monoclinic LiB<sub>6</sub>S<sub>3</sub> (space group C2/m, monoclinic)
functional: DFT (PBE)
formation energy: -0.39 eV per atom